- rhombohedral ordered Ba0.1Ca0.9Ir2 (No. 166): r2SCAN (remark: the magnetic order is undecided) magnetic moment per atom 0.0 μB per atom
- tetragonal La2TeS2 (No. 122): r2SCAN+rVV10 magnetic moment per atom 0.0 μB per atom
- orthorhombic Bi(SeO3)Cl (No. 62): r2SCAN+rVV10 magnetic moment per atom 0.0 μB per atom
- CsCu2PaS4 (C2/m): HSE06 magnetic moment per atom 0.0 μB per atom
- monoclinic Y7Sc4VN12 (No. 8): r2SCANh magnetic moment per atom 0.0 μB per atom
- orthorhombic ordered Hf0.5Ti0.5O2 (No. 51): r2SCAN magnetic moment per atom 0.0 μB per atom
- Ti3(AsO4)4 (Fd-3): HSE06 magnetic moment per atom 0.0 μB per atom
- rhombohedral La5Ni3Ga2Si3BrF (No. 160): r2SCAN (remark: the magnetic order is undecided) magnetic moment per atom 0.0 μB per atom
- ScZr2V3N3 (Pmmn): r2SCAN magnetic moment per atom 0.0 μB per atom
- rhombohedral Li8ThO6 (No. 148): r2SCAN magnetic moment per atom 0.0 μB per atom
- orthorhombic Y2Te3 (No. 70): r2SCAN+rVV10 magnetic moment per atom 0.0 μB per atom
- rhombohedral Hg3(BF4)2ClF3 (No. 148): HSE06+D3 magnetic moment per atom 0.0 μB per atom
- monoclinic Ba3PtZrSe2S4 (No. 14): r2SCAN magnetic moment per atom 0.0 μB per atom
- hexagonal NaBC (No. 187): r2SCAN magnetic moment per atom 0.0 μB per atom
- Th5N6 (C2/m): r2SCAN magnetic moment per atom 0.0 μB per atom
- orthorhombic Zr2AlGeSi2 (No. 38): r2SCAN magnetic moment per atom 0.0 μB per atom
- triclinic CsSe4S5 (No. 1): r2SCAN+rVV10 magnetic moment per atom 0.0 μB per atom
- cubic HfMo7 (No. 229): r2SCAN magnetic moment per atom 0.0 μB per atom
- tetragonal BaZn2Al2N4 (No. 83): r2SCAN magnetic moment per atom 0.0 μB per atom
- TiTa(PO4)3 (R-3): r2SCAN magnetic moment per atom 0.0 μB per atom
- NaTl3Cr2V2Cl12 (P1): r2SCAN (remark: the magnetic order is undecided) magnetic moment per atom 0.0 μB per atom
- monoclinic SrIr2S4 (No. 11): r2SCANh magnetic moment per atom 0.0 μB per atom
- Li2Ti6O13 (C2/m): r2SCAN magnetic moment per atom 0.0 μB per atom
- hexagonal Ge2MoN4 (No. 194): r2SCAN magnetic moment per atom 0.0 μB per atom
- monoclinic Ta2Se5 (No. 11): r2SCAN+rVV10 magnetic moment per atom 0.0 μB per atom
- trigonal SrAl2Ge2O8 (No. 147): HSE06 magnetic moment per atom 0.0 μB per atom
- hexagonal Cu3Se2S (No. 194): r2SCAN+rVV10 magnetic moment per atom 0.0 μB per atom
- monoclinic ordered K0.5Na0.5NbTe2 (No. 11): r2SCAN+rVV10 magnetic moment per atom 0.0 μB per atom
- monoclinic ordered Na0.5Li0.5CuSi2O6 (No. 12): r2SCAN+U magnetic moment per atom 0.0 μB per atom
- orthorhombic Nb2ReRuAu2 (No. 51): r2SCAN magnetic moment per atom 0.0 μB per atom
- cubic Ho5Th3Ir2Al2 (No. 216): r2SCAN (remark: 4f moments left out) magnetic moment per atom 0.0 μB per atom
- γ-TiCu (No. 129): r2SCAN magnetic moment per atom 0.0 μB per atom